First-principles data

r²SCAN run on Ta2TiMoSi4 (tantalum titanium molybdenum silicide) in Pmm2, uniaxially strained by +0.5% along [010] finished: distance from Mo to its farthest first-shell neighbor = 2.588 Å, strain averaged over the two transverse directions = -0.227 %
r²SCAN run on Mo4W5 intermetallic in C2/m, (001) plane strained biaxially by -3% finished: distance from Mo to its farthest first-shell neighbor = 2.774 Å, out-of-plane strain normal to (001) = 2.537 %
GGA-PBEsol run on MoAu5 intermetallic in P2/m, (001) plane strained biaxially by -1.6% finished: distance from Mo to its farthest first-shell neighbor = 2.891 Å, out-of-plane strain normal to (001) = 2.588 %
r²SCAN run on Ta5Mo intermetallic in Cmmm, P = 12 GPa finished: distance from Mo to its farthest first-shell neighbor = 2.793 Å, relative volume change = -5.051 %
r²SCAN run on MoCo3SiGe3 in P1, P = 7.5 GPa finished: distance from Mo to its farthest first-shell neighbor = 2.865 Å, relative volume change = -3.829 %
r²SCAN run on ordered Mo0.5W0.5Co2Ni in Cmmm, (010) plane strained biaxially by -2.4% finished: distance from Mo to its farthest first-shell neighbor = 2.514 Å, out-of-plane strain normal to (010) = 2.627 %
r²SCAN run on Nb4ReMo intermetallic in Cmmm, P = 3 GPa finished: distance from Mo to its farthest first-shell neighbor = 2.759 Å, relative volume change = -1.312 %
r²SCAN run on ordered W0.25Mo0.75 in P2/m, uniaxially strained by +1.5% along [001] finished: distance from Mo to its farthest first-shell neighbor = 2.776 Å, strain averaged over the two transverse directions = -0.429 %